First-principles data

Within r2SCAN, LaMg2Ag2Sn2 in R-3m is found to have a V/N of 23.2 Å3/atom.
Tl2FePuO8 in P-1 was studied in r2SCAN, where its V/N equals 13.5 Å3/atom.
RaAs in P-62m was studied in r²SCAN+rVV10, where its V/N equals 38.8 Å3/atom.
MgZn2Ga6 in C2/c was studied in r2SCAN, where its V/N equals 18.0 Å3/atom.